First-principles data

Q: What does HSE06 give for a H(i)-Al(Hf) pair in HfZrO4 (hafnium zirconium oxide) [Pc, #7] (polar orthorhombic phase, Hf and Zr in alternate (001) planes, charge -1, spin 1/2, about C1 symmetry, nucleus: Zr with 7 O at 2.04 to 2.31 Å, 3.55 Å from the atom with the most spin) (remark: hardly checked against measurements for such a metal; this charge is never the stable one; much of the isotropic part may be the PAW potential's error; the isotropic part is numerically unsure by about 3 MHz; the orbital term is left out, and may be large; the isotropic part lacks core polarization)?
A: The zirconium-91 principal hyperfine coupling (smallest in magnitude) is -6.50 MHz, the intermediate-magnitude principal value of the ⁹¹Zr hyperfine tensor is -7.79 MHz and the ⁹¹Zr hyperfine interaction tensor eigenvalue of greatest magnitude is -8.44 MHz.